Calculated properties

tetragonal Ni2GaO4 (space group I41/amd, no. 141); MS-PBEl; average DOS within approximately ±0.4 eV of the Fermi level 0.395 states/eV per atom; spin polarisation near the Fermi level 99.67 %; largest on-site spin moment 1.329 μB
trigonal SrPtTeO6 (space group P312, no. 149), (11-20) slab, 7.9 Å film; r2SCAN meta-GGA; ionization potential 5.99 eV